rutile GeO2 (P42/mnm) doped with F on 2.08% of the O sites (1.5×10²¹ cm⁻³), periodic array of neutral dopants, at the undoped r2SCAN lattice, site symmetry mm2 by r2SCAN (remark: not checked against measurements) => mean nearest-neighbor distance of F 2.030 Å, shortest nearest-neighbor distance of F 2.021 Å, longest nearest-neighbor distance of F 2.047 Å, displacement of F from the lattice site 0.02 Å, mean nearest-neighbor distance of the replaced atom in the undoped host 1.888 Å
hydroxylated α-Al2O3(0001) surface with 15.3 bridging OH groups per nm², band of the symmetric C-H stretch of CH3 bonded to Si (3 modes per cell) at the reacting site before the step O-SiMe3* + ZnEt2 → O-ZnEt* + SiMe3Et (earlier: SiMe3(NMe2) binds at O-H and loses NMe2 as HNMe2), 1.4 nm² per periodic cell by r²SCAN+rVV10 (remark: such values missed their lab check in r2SCAN+rVV10) => harmonic wavenumber (intensity-weighted mean) 2998 cm-1, anharmonic wavenumber (Morse estimate) 2870 cm-1, harmonic wavenumber with D in place of H 2154 cm-1
non-crystalline Ga-Zn oxide of metal composition Ga:Zn = 5:1, Ga atom (bonded to 5 O at 1.84 to 2.06 Å), quenched structure 4, no defects by r²SCAN with semicore states (remark: such values missed their lab check; a learned potential made the glass) => quadrupole coupling C_Q of ⁷¹Ga -12.5 MHz
non-crystalline In–Ga–Zn oxide with [In]:[Ga]:[Zn] = 1:4:1, O atom (neighbours Ga at 1.86 Å (which has 4 O), Ga at 1.90 Å (3 O), In at 2.25 Å (6 O); 2.49 Å from the defect) at an O vacancy with one H 3.0 Å away (charge 0; as a hydroxyl; the missing O was bonded to 1 In and 2 Ga; the metals nearest to the vacant site are Ga at 1.4 Å, In at 1.7 Å, Ga at 1.7 Å, Ga at 3.3 Å and Ga at 3.4 Å) by r2SCAN (remark: not checked against measurements; a learned potential made the glass; it may ionize in a larger cell) => isotropic ¹⁷O hyperfine coupling -47.1 MHz, principal ¹⁷O hyperfine value (smallest in size) -41.8 MHz, principal ¹⁷O hyperfine value (middle in size) -42.4 MHz, principal ¹⁷O hyperfine value (largest in size) -57.0 MHz
bare 2×1-reconstructed diamond(100) with symmetric dimers, etch step CF4(g) → CF3 (on 1 C) + F (on 1 C) (CF4 breaking its C-F bond), A_cell = 1.01 nm² by r²SCAN+rVV10 (remark: its k-points omit Γ, so the gap may be too wide; r2SCAN+rVV10's magnetism here may be an artefact) => highest occupied level of the slab (before the step, relative to vacuum) -5.95 eV, lowest unoccupied level of the slab (before the step, relative to vacuum) -4.12 eV
4H-SiC (P63mc) with Mn on 2.78% of the Si sites (1.3×10²¹ cm⁻³), periodic array of neutral dopants, site beside 4 C (quasi-cubic), at the undoped r2SCAN lattice, site symmetry 3m, no spin-orbit coupling by HSE06 on r²SCAN geometries (remark: not checked against measurements; another form is close in energy, and other methods may prefer it) => calculated mean energy of the lowest majority-spin Mn d level in the gap (above the valence band edge) 0.91 eV, calculated bottom of the lowest majority-spin Mn d level in the gap (above the valence band edge) 0.91 eV, calculated top of the lowest majority-spin Mn d level in the gap (above the valence band edge) 0.91 eV, filling of the lowest majority-spin Mn d level in the gap 100 %, share on Mn of the lowest majority-spin Mn d level in the gap 44 %
TiN (titanium mononitride) (Fm-3m, no. 225), periodically ordered alloy containing 1 Mo_Ti per 8 Ti lattice sites, neutral Ti7MoN8 cell of symmetry Fm-3m, in tension along [100], other stresses relaxed by r2SCAN => true tensile stress (at 1% tensile strain) 5.50 GPa, true tensile stress (at 2.5% tensile strain) 12.6 GPa, true tensile stress (at 5% tensile strain) 21.8 GPa, true tensile stress (at 7.5% tensile strain) 28.4 GPa, true tensile stress (at 10% tensile strain) 32.2 GPa, true tensile stress (at 12.5% tensile strain) 33.9 GPa
SiHCl2 adsorbate on tetragonal MoSi2(112) (Si termination) precovered with (CH3)3CN at 2.4 nm⁻², slab cell with a surface area of 1.65 nm² by rev-vdW-DF2 (remark: the layer rearranges into a higher form than its reference, and a lower one may exist) => shortest bond from adsorbate Si to surface Si 2.38 Å, longest Cl-Si bond length within the adsorbate 2.11 Å, Si-H bond length within the adsorbate 1.49 Å
non-crystalline Ga-Zn oxide of metal composition Ga:Zn = 1:5, Zn atom (bonded to 4 O; 3.33 Å from the defect) at an O vacancy holding one H (charge -1; as H on metal; the missing O was bonded to 2 Ga and 1 Zn; nearest metals Ga at 1.4 Å, Ga at 1.6 Å, Zn at 1.7 Å, Zn at 3.2 Å and Zn at 3.3 Å) by r2SCAN (remark: not checked against measurements; a learned potential made the glass; it may ionize in a larger cell; metals trap two of the electrons, and in HSE06 such forms are almost never as stable as charge +1; without the cell's charged background, about 0.2 eV higher per unit of positive charge; with the core hole its sign may differ) => initial-state Zn 1s binding-energy shift (relative to its element's mean in the defect-free film) -0.41 eV, initial-state Zn 1s binding-energy shift (relative to the same atom without the defect) -0.02 eV
wurtzite gallium(III) nitride (P6_3mc, no. 186), defect pair of scandium substituting for gallium and a nitrogen interstitial, charge 0, C1 but nearly Cs symmetry, local vibrational mode: the 3rd highest of 3, in a phonon gap by RPBE at r²SCAN's lattice (remark: its lab check passed, but had no case like this) => harmonic wavenumber 385 cm-1
β-Si3N4(0001) slab with 6.0 NH2 and 6.0 NH surface sites per nm², reaction N-H* + Si2H6 → N-SiH2(SiH3)* + H2 (first ligand exchange), A_cell = 1.50 nm² by transition-state theory on HSE06-D3(BJ)//r²SCAN+rVV10 (remark: r2SCAN+rVV10 missed its lab check on barriers) => log10 of the rate constant of crossing the barrier in s⁻¹ (from the adsorbed state, 300 °C) 0.8, log10 of the rate constant of crossing the barrier in s⁻¹ (from the adsorbed state, 400 °C) 2.4
SiO2/Si3N4 stack, added Sb atom (bonded to 3 N at 2.11 to 2.43 Å and 1 Si at 2.62 Å; 6.5 Å into the amorphous Si3N4 from the interface) at a Si dangling bond (backed by three N) with Sb in place of the Si (charge -2; 6.5 Å into the amorphous Si3N4 from the interface) in a stack by HSE06 ΔSCF (remark: atoms' shifts narrowly missed their lab check; one small model of the interface; the defect has rebonded away from its first site) => difference of the Sb 3d binding energy from that of gaseous SbH3 (the solid's counted from the valence band maximum of amorphous Si3N4, and the gas's from the vacuum level) -9.46 eV
CHCOH* dissociation to CHCO* + H* on the RuAl(110) surface exposing both Al and Ru by r²SCAN+rVV10//rev-vdW-DF2 (remark: the same calculation in rev-vdW-DF2 missed its lab check; the slab's lower magnetic state isn't used) => activation barrier from the adsorbed reactant 1.01 eV, energy of the transition state relative to the gas-phase reactant -2.73 eV
non-crystalline In–Ga–Zn oxide with [In]:[Ga]:[Zn] = 1:3:2, O atom (of a hydroxyl; neighbours Ga at 1.91 Å (which has 4 O), Zn at 2.02 Å (4 O), In at 2.53 Å (5 O); H at 0.975 Å; 0.98 Å from the defect) at interstitial H (charge +1; as a hydroxyl; nearest metals Ga at 2.4 Å, Zn at 2.5 Å, Ga at 2.9 Å, In at 3.0 Å and In at 3.0 Å) by r²SCAN with half a core hole (remark: such values missed their lab check; a learned potential made the glass) => shift of the onset of the O K-edge absorption (relative to the same atom without the defect) 2.49 eV, shift of the centroid of the O K-edge absorption (relative to the same atom without the defect) 1.25 eV
an extra Na atom in amorphous Ni50Ta50, relaxed from the largest voids, mean over sites by r2SCAN (remark: a learned potential made the glass) => Bader charge of Na (at rest) 0.71 e, Bader volume of Na (at rest) 6.7 Å³, magnetic moment of Na (at rest) 0 μB, distance from Na to its nearest atom (at rest) 2.46 Å
IrSi (Pnma), Os migration by the interstitial mechanism, axes b < a < c by RPBE on r²SCAN geometries (remark: not checked against measurements) => migration barrier (along [010]) 2.07 eV, migration barrier (within the (001) plane) 2.40 eV, migration barrier (in all three dimensions) 2.45 eV, solution energy at the highest saddle (against bulk Os) 4.64 eV
InGaZnO4 (indium gallium zinc oxide) (P2/m, no. 10), defect pair of an oxygen interstitial and an oxygen interstitial, ordered cation arrangement, net magnetization 0 μB (q = +2), 1 μB (q = +1), local-minimum rather than ground-state structure for q = +2 by HSE06 (remark: one charge is never the lowest (negative U); the pair isn't bound at some charges) => mass-weighted displacement ΔQ between the charge states (+2/+1) 7.32 amu^½ Å, largest displacement of an atom between the charge states (+2/+1) 0.89 Å
gaseous SiH3(CH2tBu), name: (neopentyl)silane by binary-encounter-Bethe (BEB) theory on G0W0 levels//ωB97X-D3(BJ) (remark: not checked against measurements) => electron energy at the peak of the ionization cross section 70 eV
α-cristobalite SiO2(101) with 4.9 single silanols per nm², O atom (in ClHO2V; bonded to H and V; accepting an H bond from O, donating an H bond to O) of the adsorbed product of the step O-VOCl2* + H2O → O-VOCl(OH)* + HCl (earlier: VOCl3 binds at O-H and loses Cl as HCl), coverage 0.61 per nm² by r²SCAN on r²SCAN+rVV10 geometries (remark: the product may have lower forms) => Bader charge of O (ground state) -1.13 e, Bader charge of O (with the core hole, counting its charge) -0.75 e, adsorbate's gain of Bader electrons with the core hole (which overstates the charge transfer) 0.21
Si(111) with a full top-site H termination (one H per top Si atom) after adsorbing 5.2 HF per nm², 1.15 nm² slab cell by RPBE//r²SCAN+rVV10 (remark: a rebuilt layer, which a real surface needn't reach; r2SCAN+rVV10 missed its lab check on level shifts) => shift of the vacuum level from the unmodified surface (against the potential deep in the slab) 0.89 eV
the reaction AlH(hfac)* → AlH* + hfac* on Al/Cu-terminated θ-CuAl2(101), hfac: hexafluoroacetylacetonate by harmonic transition-state theory on rev-vdW-DF2 (remark: this method missed its lab check on barriers; the saddle has no imaginary mode on a rigid slab) => log10 of the forward rate constant in s⁻¹ (200 °C) -1.3, log10 of the forward rate constant in s⁻¹ (300 °C) 1.3, log10 of the forward rate constant in s⁻¹ (400 °C) 3.2
monoclinic hafnium dioxide, defect pair of niobium substituting for hafnium and yttrium substituting for hafnium, charge +1, spin 1/2, about C1 symmetry, nucleus: Nb with 7 O at 1.88 to 2.24 Å, part of the defect, 3.71 Å from the atom with the most spin by HSE06 (remark: transition-metal guests' couplings missed their lab check) => principal ⁹³Nb hyperfine value (smallest in size) -0.87 MHz, principal ⁹³Nb hyperfine value (middle in size) -1.81 MHz, principal ⁹³Nb hyperfine value (largest in size) -2.10 MHz, core-polarization part of the isotropic ⁹³Nb hyperfine coupling 0.07 MHz
a 4-atom Ni cluster on bare wurtzite ZnO(10-10), lowest form found, unreacted with the surface by HSE06+D3(BJ)//r²SCAN+rVV10 (remark: the same calculation in r2SCAN+rVV10 missed its lab check; the flat form isn't level) => binding energy per atom against free atoms (positive if bound) 2.61 eV, energy to split into adsorbed clusters of 2 and 2 atoms 0.03 eV
diamond (Fd-3m) with 1.56% of the C atoms replaced by In (2.8×10²¹ cm⁻³), neutral dopants on a regular lattice, r2SCAN cell of the dopant-free crystal, SOC off by r2SCAN (remark: not checked against measurements; the valence band edge is ill-defined) => calculated mean energy of the minority-spin In p level in the gap (above the valence band edge) 0.75 eV, calculated bottom of the minority-spin In p level in the gap (above the valence band edge) 0.30 eV, calculated top of the minority-spin In p level in the gap (above the valence band edge) 1.06 eV, filling of the minority-spin In p level in the gap 80 %, share on In of the minority-spin In p level in the gap 27 %